Relaxed structures from a DFT study of As on Ga's site at the P core of the 90° Shockley partial in GaP (F-43m)

They can include metastable forms and reference structures, such as a clean host or a free molecule. Learned potentials proposed many of the starting structures, and made any amorphous part.

The defect in the dipole's cell (AsGa287P288), relaxed in r2SCAN:
576
Lattice="18.8726 -18.9398 0.0166 21.1277 18.9398 -0.0294 0 0 15.4207" pbc="T T T"
P 19.638 -16.174 0.015
Ga 21.845 -15.376 0.015
P 15.066 -13.018 0.015
P 21.75 -13.012 0.009
Ga 17.302 -12.223 0.014
P 10.56 -9.861 0.02
P 17.277 -9.857 0.008
Ga 19.509 -9.07 0.005
P 19.55 -6.705 0.003
P 26.173 -6.705 -0.001
Ga 8.265 -5.874 0.016
Ga 21.779 -5.913 -0.001
Ga 28.39 -5.937 0.022
P 28.482 -3.563 0.023
P 34.825 -3.643 0.005
P 8.175 -3.514 0.015
Ga 3.654 -2.752 0.017
P 17.838 -0.406 -0.005
Ga 1.046 0.4 0.021
Ga 7.59 0.392 0.05
P 34.056 2.705 0.027
P 20.338 2.76 -0.011
Ga 16.004 3.606 -0.005
Ga 36.29 3.556 0
P 29.44 5.844 0.012
P 16.074 5.949 0.002
P 22.684 5.924 -0.009
Ga 18.278 6.721 -0.006
Ga 24.923 6.706 -0.007
Ga 31.681 6.684 0.003
P 11.667 9.05 -0.013
P 18.296 9.074 0.002
P 24.956 9.072 -0.005
Ga 13.875 9.813 0.022
Ga 20.504 9.869 -0.006
Ga 27.193 9.866 0.005
P 20.463 12.23 -0.004
P 27.165 12.235 -0.006
Ga 16.044 12.945 -0.003
Ga 22.678 13.023 -0.01
P 22.564 15.383 -0.016
Ga 18.117 16.155 -0.011
P 3.293 -0.398 0.071
Ga 29.421 3.445 0.061
P 13.847 12.162 0.065
Ga 13.387 0.587 0.229
Ga 30.706 -2.814 0.302
P 31.469 -0.589 0.997
Ga 11.163 0.584 1.291
P 11.773 -3.427 1.788
Ga 23.421 0.406 1.84
P 10.552 2.83 1.823
P 16.316 -16.174 1.943
Ga 18.536 -15.372 1.944
P 18.427 -13.013 1.938
P 25.041 -12.981 1.912
Ga 13.913 -12.252 1.945
Ga 20.646 -12.224 1.935
P 13.911 -9.865 1.935
P 20.615 -9.863 1.93
P 27.219 -9.86 1.913
Ga 16.157 -9.067 1.938
Ga 22.83 -9.068 1.929
Ga 29.44 -9.14 1.926
Ga 9.441 -9.025 1.95
P 29.438 -6.804 1.933
P 16.199 -6.695 1.939
P 22.863 -6.709 1.925
P 9.451 -6.629 1.938
Ga 18.447 -5.913 1.932
Ga 25.079 -5.934 1.922
Ga 11.712 -5.813 1.873
P 25.177 -3.571 1.915
P 18.578 -3.547 1.933
Ga 27.39 -2.815 1.93
Ga 14.126 -2.697 1.9
Ga 20.827 -2.747 1.916
P 33.483 -0.662 1.851
P 27.758 -0.459 1.85
P 21.154 -0.394 1.895
Ga 16.833 0.396 1.944
Ga 37.744 0.405 1.902
P 4.069 2.764 1.924
P 17.042 2.759 1.921
P 23.701 2.76 1.897
Ga 25.981 3.523 1.904
Ga 6.24 3.611 1.89
Ga 19.255 3.557 1.919
Ga 12.715 3.669 1.895
P 32.794 5.835 1.927
P 19.36 5.918 1.922
P 26.057 5.897 1.911
P 12.763 5.996 1.921
Ga 8.368 6.74 1.872
Ga 14.978 6.715 1.929
Ga 21.578 6.718 1.919
Ga 28.315 6.667 1.948
P 14.984 9.058 1.946
P 21.612 9.082 1.923
P 28.337 9.062 1.929
Ga 17.187 9.842 1.931
Ga 23.838 9.877 1.921
P 17.148 12.196 1.936
P 23.81 12.242 1.921
Ga 19.344 13.003 1.926
Ga 26.04 13.049 1.923
P 19.23 15.362 1.916
Ga 21.423 16.17 1.91
P 21.099 18.53 1.909
P 4.823 -3.527 1.951
Ga 33.813 -2.986 2.005
Ga 7.056 -2.682 1.981
P 14.636 -0.382 1.973
Ga 4.444 0.408 1.982
Ga 32.823 3.427 1.953
Ga 31.64 -6.072 2.051
P 6.73 -0.327 2.1
P 30.485 2.646 2.053
P 31.628 -3.745 2.202
Ga 29.917 0.335 2.437
P 11.315 -0.348 3.52
Ga 26.615 0.382 3.717
Ga 26.118 -9.113 3.845
P 12.816 -6.629 3.833
Ga 21.776 -5.916 3.85
P 28.338 -3.767 3.844
P 21.897 -3.554 3.843
Ga 24.122 -2.765 3.835
Ga 10.757 -2.64 3.768
P 24.403 -0.407 3.803
P 36.658 -0.418 3.814
Ga 1.066 0.403 3.849
Ga 20.08 0.404 3.849
Ga 34.393 0.378 3.809
P 13.743 2.764 3.81
P 20.348 2.762 3.84
P 7.28 2.887 3.838
Ga 15.95 3.542 3.844
Ga 22.587 3.561 3.827
Ga 36.301 3.555 3.837
Ga 9.477 3.654 3.768
P 22.694 5.928 3.839
P 9.465 5.994 3.793
Ga 11.671 6.74 3.847
Ga 18.256 6.692 3.849
Ga 24.934 6.719 3.836
P 24.975 9.094 3.842
Ga 27.217 9.905 3.848
P 27.219 12.294 3.844
Ga 22.668 13.013 3.847
P 22.55 15.373 3.841
P 19.645 -16.175 3.871
Ga 21.852 -15.378 3.871
P 15.072 -13.021 3.866
P 21.744 -13.021 3.863
Ga 17.306 -12.226 3.864
Ga 23.949 -12.23 3.854
P 10.56 -9.861 3.873
P 17.281 -9.862 3.861
P 23.91 -9.877 3.854
Ga 19.511 -9.075 3.857
Ga 12.795 -9.021 3.854
P 26.121 -6.772 3.85
P 19.551 -6.712 3.854
Ga 28.341 -6.088 3.858
Ga 15.084 -5.871 3.864
Ga 8.337 -5.767 3.872
P 34.884 -3.669 3.937
P 15.182 -3.501 3.87
P 8.357 -3.355 3.876
Ga 3.632 -2.762 3.868
Ga 17.474 -2.738 3.857
P 3.294 -0.404 3.866
P 17.828 -0.39 3.904
Ga 13.527 0.386 3.883
P 27.075 2.717 3.855
P 34.061 2.727 3.852
P 16.045 5.903 3.855
P 29.426 5.866 3.908
Ga 31.679 6.684 3.855
P 11.665 9.075 3.854
P 18.284 9.051 3.856
Ga 13.888 9.788 3.889
Ga 20.493 9.856 3.852
P 13.88 12.119 3.935
P 20.456 12.217 3.853
Ga 16.066 12.925 3.893
Ga 18.148 16.161 3.856
Ga 29.397 3.478 3.959
Ga 30.458 -2.928 4.102
Ga 7.723 0.58 4.1
P 29.866 -0.624 4.677
Ga 9.944 0.575 5.163
P 27.781 -0.609 5.506
P 33.439 -0.474 5.733
Ga 23.368 0.421 5.737
Ga 37.763 0.404 5.74
P 10.52 2.821 5.679
Ga 12.722 3.572 5.746
Ga 25.936 3.56 5.749
Ga 8.371 6.73 5.737
P 16.305 -16.176 5.798
Ga 18.53 -15.378 5.799
P 18.421 -13.017 5.795
P 25.038 -12.982 5.795
Ga 13.949 -12.21 5.791
Ga 20.642 -12.231 5.792
P 20.607 -9.869 5.788
P 27.221 -9.864 5.773
P 13.928 -9.838 5.779
Ga 16.17 -9.058 5.786
Ga 22.821 -9.079 5.779
Ga 29.436 -9.124 5.799
Ga 9.44 -9.023 5.798
P 29.433 -6.786 5.806
P 16.209 -6.693 5.779
P 22.846 -6.723 5.78
P 9.45 -6.629 5.798
Ga 25.062 -5.965 5.777
Ga 18.454 -5.913 5.78
Ga 11.709 -5.813 5.78
P 4.798 -3.552 5.789
P 18.582 -3.553 5.774
P 25.132 -3.612 5.773
P 11.761 -3.423 5.777
Ga 27.34 -2.918 5.751
Ga 20.826 -2.753 5.77
Ga 33.741 -2.842 5.811
Ga 7.018 -2.696 5.786
Ga 14.085 -2.676 5.82
P 21.145 -0.4 5.769
Ga 4.285 0.397 5.828
Ga 16.682 0.403 5.827
P 4.062 2.766 5.787
P 17.022 2.757 5.777
P 23.675 2.772 5.762
Ga 19.248 3.546 5.767
Ga 32.927 3.547 5.802
Ga 6.242 3.609 5.788
P 12.751 5.927 5.761
P 19.355 5.911 5.776
P 26.04 5.925 5.77
P 32.844 5.914 5.78
Ga 14.963 6.683 5.788
Ga 21.577 6.708 5.768
Ga 28.29 6.715 5.801
P 14.983 9.03 5.812
P 21.609 9.072 5.777
P 28.328 9.093 5.785
Ga 17.191 9.812 5.794
Ga 23.835 9.865 5.772
P 17.168 12.16 5.808
P 23.801 12.229 5.773
Ga 19.353 13 5.786
Ga 26.028 13.03 5.768
P 19.249 15.364 5.785
Ga 21.44 16.175 5.777
P 21.138 18.54 5.759
Ga 31.641 -6.057 5.865
P 31.613 -3.716 5.949
P 6.475 -0.382 5.86
P 14.388 -0.324 5.939
P 30.691 2.707 5.898
Ga 31.297 0.412 6.214
P 9.793 -0.373 7.372
Ga 26.791 0.398 7.524
Ga 10.403 -2.664 7.617
P 24.506 -0.403 7.606
Ga 34.53 0.371 7.613
P 27.098 2.742 7.646
Ga 9.493 3.625 7.623
P 19.64 -16.175 7.731
Ga 21.846 -15.378 7.728
P 15.073 -13.01 7.724
P 21.748 -13.015 7.72
Ga 17.307 -12.219 7.724
Ga 23.945 -12.191 7.711
P 10.559 -9.851 7.728
P 17.277 -9.854 7.719
P 23.921 -9.84 7.709
Ga 19.509 -9.07 7.716
Ga 26.138 -9.075 7.699
Ga 12.803 -9.045 7.709
P 12.843 -6.669 7.688
P 19.546 -6.706 7.713
P 26.159 -6.72 7.706
Ga 28.376 -5.97 7.724
Ga 8.265 -5.872 7.727
Ga 15.104 -5.898 7.71
Ga 21.773 -5.916 7.708
P 34.839 -3.65 7.725
P 21.893 -3.55 7.703
P 28.438 -3.602 7.714
P 8.175 -3.512 7.725
P 15.23 -3.538 7.704
Ga 3.657 -2.753 7.734
Ga 17.5 -2.755 7.707
Ga 24.119 -2.754 7.69
P 17.834 -0.406 7.705
P 36.737 -0.421 7.684
Ga 20.062 0.404 7.684
P 34.08 2.717 7.718
P 7.332 2.776 7.695
P 20.333 2.76 7.698
P 13.813 2.885 7.7
Ga 29.403 3.497 7.747
Ga 16.005 3.604 7.708
Ga 22.57 3.565 7.689
Ga 36.307 3.567 7.707
P 16.075 5.946 7.718
P 22.681 5.925 7.7
P 29.425 5.881 7.721
P 9.462 5.967 7.659
Ga 11.673 6.707 7.686
Ga 18.28 6.716 7.711
Ga 24.919 6.712 7.699
Ga 31.675 6.697 7.703
P 11.669 9.046 7.698
P 18.299 9.068 7.725
P 24.954 9.077 7.704
Ga 13.879 9.802 7.737
Ga 20.506 9.866 7.709
Ga 27.189 9.875 7.713
P 20.467 12.227 7.716
P 27.164 12.241 7.704
Ga 16.05 12.939 7.718
Ga 22.681 13.021 7.707
P 22.569 15.381 7.707
Ga 18.127 16.15 7.707
P 3.297 -0.4 7.792
Ga 1.052 0.4 7.752
Ga 7.589 0.392 7.761
P 13.855 12.149 7.78
Ga 30.658 -2.911 7.922
Ga 13.389 0.586 7.94
P 31.264 -0.615 8.414
Ga 11.164 0.584 9.002
P 33.299 -0.597 9.384
P 11.774 -3.426 9.498
P 27.648 -0.452 9.498
P 10.553 2.83 9.534
P 18.426 -13.012 9.65
P 25.041 -12.981 9.624
Ga 20.646 -12.224 9.646
P 13.91 -9.863 9.644
P 20.613 -9.863 9.641
P 27.218 -9.862 9.623
Ga 16.157 -9.067 9.648
Ga 22.828 -9.07 9.639
Ga 29.439 -9.145 9.636
P 29.431 -6.81 9.641
P 16.198 -6.694 9.65
P 22.858 -6.711 9.635
P 9.452 -6.627 9.649
Ga 18.446 -5.913 9.643
Ga 25.074 -5.938 9.629
Ga 11.713 -5.811 9.584
P 25.164 -3.574 9.618
P 18.575 -3.548 9.646
Ga 27.374 -2.82 9.624
Ga 14.127 -2.696 9.612
Ga 20.822 -2.749 9.631
P 21.138 -0.394 9.609
Ga 23.395 0.41 9.552
Ga 37.724 0.409 9.639
P 4.071 2.764 9.637
P 17.043 2.757 9.635
P 23.69 2.762 9.606
Ga 32.829 3.444 9.629
Ga 25.965 3.533 9.598
Ga 6.241 3.611 9.602
Ga 19.256 3.553 9.633
Ga 12.716 3.669 9.607
P 32.79 5.845 9.625
P 19.363 5.914 9.637
P 26.05 5.905 9.62
P 12.764 5.997 9.634
Ga 8.368 6.738 9.583
Ga 14.979 6.716 9.644
Ga 21.58 6.716 9.632
P 21.615 9.079 9.637
P 28.333 9.077 9.64
Ga 17.185 9.846 9.65
Ga 23.84 9.876 9.634
P 23.813 12.241 9.635
Ga 19.343 13.005 9.643
Ga 26.042 13.048 9.637
P 19.225 15.365 9.641
Ga 21.42 16.171 9.63
P 21.085 18.531 9.638
P 16.32 -16.17 9.656
Ga 18.54 -15.37 9.658
Ga 13.914 -12.248 9.65
Ga 9.441 -9.022 9.661
Ga 31.629 -6.071 9.747
P 4.826 -3.527 9.666
Ga 33.75 -2.919 9.656
Ga 7.059 -2.682 9.694
P 14.639 -0.382 9.685
Ga 4.449 0.408 9.699
Ga 16.836 0.394 9.659
P 30.471 2.675 9.712
Ga 28.303 6.689 9.653
P 14.983 9.06 9.665
P 17.144 12.203 9.66
P 6.734 -0.327 9.814
P 31.594 -3.733 9.867
Ga 29.794 0.398 9.904
P 11.317 -0.348 11.232
Ga 26.591 0.392 11.409
P 12.815 -6.631 11.544
P 28.335 -3.76 11.541
Ga 24.129 -2.765 11.55
Ga 10.758 -2.641 11.479
P 24.39 -0.405 11.511
P 36.542 -0.412 11.513
Ga 34.224 0.39 11.474
P 27.057 2.724 11.548
P 34.041 2.742 11.541
P 13.744 2.764 11.522
P 7.282 2.889 11.55
Ga 22.589 3.559 11.543
Ga 36.298 3.553 11.542
Ga 9.479 3.656 11.479
P 9.467 5.996 11.504
P 19.646 -16.173 11.584
Ga 21.854 -15.376 11.583
P 15.064 -13.023 11.575
P 21.745 -13.019 11.574
Ga 17.301 -12.228 11.575
Ga 23.95 -12.228 11.565
P 10.56 -9.865 11.583
P 17.278 -9.864 11.571
P 23.91 -9.874 11.564
Ga 19.51 -9.075 11.569
Ga 26.118 -9.11 11.555
Ga 12.794 -9.023 11.565
P 26.12 -6.768 11.558
P 19.552 -6.712 11.566
Ga 28.339 -6.084 11.565
Ga 15.083 -5.872 11.576
Ga 21.777 -5.916 11.562
Ga 8.339 -5.768 11.584
P 21.902 -3.554 11.556
P 34.818 -3.6 11.619
P 15.182 -3.502 11.583
P 8.36 -3.356 11.588
Ga 3.632 -2.761 11.582
Ga 17.475 -2.739 11.572
P 3.293 -0.403 11.579
P 17.831 -0.392 11.621
Ga 1.065 0.405 11.564
Ga 13.528 0.386 11.595
Ga 20.085 0.402 11.571
P 20.35 2.759 11.555
Ga 15.951 3.542 11.556
Ga 29.366 3.491 11.616
P 16.046 5.904 11.568
P 22.697 5.925 11.553
P 29.421 5.873 11.605
Ga 11.671 6.744 11.559
Ga 18.257 6.692 11.562
Ga 24.936 6.718 11.55
Ga 31.68 6.679 11.562
P 11.664 9.081 11.566
P 18.285 9.051 11.568
P 24.977 9.091 11.557
Ga 13.882 9.809 11.6
Ga 20.494 9.855 11.564
Ga 27.218 9.905 11.565
P 13.859 12.149 11.648
P 20.456 12.217 11.565
P 27.221 12.293 11.559
Ga 16.037 12.972 11.592
Ga 22.669 13.013 11.559
P 22.55 15.372 11.554
Ga 18.108 16.175 11.56
Ga 30.456 -2.92 11.773
Ga 7.728 0.582 11.812
P 29.85 -0.587 12.085
Ga 9.947 0.577 12.874
P 27.845 -0.588 13.14
Ga 37.713 0.405 13.43
P 10.521 2.823 13.39
Ga 8.373 6.734 13.447
P 16.293 -16.174 13.506
Ga 18.523 -15.378 13.508
P 18.418 -13.017 13.505
P 25.04 -12.979 13.506
Ga 13.943 -12.218 13.504
Ga 20.64 -12.229 13.502
P 20.609 -9.867 13.498
P 27.221 -9.858 13.484
P 13.924 -9.844 13.49
Ga 16.168 -9.061 13.497
Ga 22.825 -9.074 13.491
Ga 29.434 -9.115 13.511
Ga 9.442 -9.03 13.511
P 29.425 -6.774 13.518
P 16.21 -6.696 13.49
P 22.856 -6.716 13.491
P 9.451 -6.635 13.509
Ga 25.074 -5.952 13.49
Ga 18.455 -5.914 13.492
Ga 11.709 -5.816 13.491
P 4.8 -3.553 13.5
P 18.587 -3.554 13.487
P 25.165 -3.596 13.484
P 11.762 -3.425 13.489
Ga 27.383 -2.897 13.467
Ga 20.834 -2.753 13.485
Ga 33.68 -2.824 13.529
Ga 7.019 -2.696 13.496
Ga 14.085 -2.677 13.532
P 21.164 -0.401 13.49
P 33.279 -0.418 13.482
Ga 4.29 0.399 13.536
Ga 16.683 0.403 13.54
Ga 23.395 0.417 13.466
P 30.674 2.715 13.533
P 4.064 2.768 13.498
P 17.024 2.756 13.489
P 23.683 2.769 13.477
Ga 19.25 3.545 13.48
Ga 32.934 3.526 13.51
Ga 6.244 3.612 13.499
Ga 12.723 3.575 13.456
Ga 25.944 3.554 13.464
P 12.752 5.931 13.471
P 19.357 5.91 13.487
P 26.045 5.918 13.484
P 32.836 5.898 13.492
Ga 14.961 6.691 13.496
Ga 21.578 6.707 13.481
Ga 28.297 6.697 13.519
P 14.979 9.041 13.518
P 21.611 9.071 13.487
P 28.331 9.08 13.499
Ga 17.184 9.828 13.494
Ga 23.837 9.863 13.484
P 17.152 12.182 13.498
P 23.803 12.227 13.483
Ga 19.343 13.008 13.49
Ga 26.03 13.029 13.48
P 19.228 15.372 13.482
Ga 21.424 16.179 13.478
P 21.104 18.543 13.454
Ga 31.621 -6.019 13.584
P 6.478 -0.382 13.568
P 31.555 -3.665 13.684
P 14.388 -0.325 13.65
As 31.006 0.318 13.945
P 9.792 -0.373 15.082
Ga 10.402 -2.665 15.327
P 24.572 -0.407 15.325
Ga 26.885 0.388 15.277
Ga 9.493 3.627 15.333
Ga 23.947 -12.186 15.421
P 23.926 -9.834 15.419
Ga 26.143 -9.064 15.411
Ga 12.803 -9.05 15.422
P 12.843 -6.672 15.399
Ga 15.103 -5.899 15.42
P 15.231 -3.539 15.414
P 21.909 -3.547 15.413
Ga 17.501 -2.755 15.416
Ga 24.142 -2.754 15.403
P 36.706 -0.42 15.374
Ga 20.069 0.404 15.396
Ga 34.472 0.356 15.39
P 27.115 2.733 15.363
P 7.333 2.776 15.405
P 13.813 2.886 15.41
Ga 22.577 3.564 15.403
P 9.462 5.969 15.368
Ga 11.673 6.711 15.396
